tetragonal NiPd2Ta (P4/mmm), under biaxial strain of -1.2% in the (001) plane by r²SCAN+rVV10 → average volume per atom 14 Å³ per atom
monoclinic InK4I3Br2 (C2/m), +1% axial strain in the [010] direction by HSE → calculated smallest direct gap 3.406 eV
HgBe5S3Se3 (P3m1) by GGA-PBEsol → static εr 10
trigonal Cd4Mg2Se5Te (P3m1) by r²SCAN → calculated band-gap energy 0.8 eV
TaPSe (Immm) by r²SCAN → compression modulus 131 GPa
wurtzite ZnS (P6_3mc), [1-100], [0001] shear strain component = +2.25% by GGA-PBEsol → ΔE vs. the undeformed cell 0.857 meV per atom, shearing stress 0.641 GPa
tetragonal ZnCu6Ni (P4/mmm) by GGA-PBEsol → room-temperature resistivity 4 μΩ cm
B11 AgTi by HISS → wavenumber of the lowest-lying optical phonon at the Brillouin zone centre (negative if imaginary) 90.69 cm^-1